Simulation summary

Within r2SCAN, SrY$_3$HfN$_5$ in P3m1, #156 is found to have an atomic volume of 15 Å^3/atom.
Bi$_2$CuCoO$_6$ in C2/m, #12 was studied in r2SCAN+U+rVV10, where its atomic volume equals 13 Å^3/atom.
Within r2SCAN, Mn$_2$ZnC in P6$_3$/mmc, #194 is found to have an atomic volume of 11 Å^3/atom.
MnCr$_2$VTe$_6$ in R-3, #148 was studied in SCAN, where its atomic volume equals 26 Å^3/atom.